First-principles data

Ti<sub>2</sub>Si (332) (space group I4/mcm) by DFT-r2SCAN -> work function φ 4.2 eV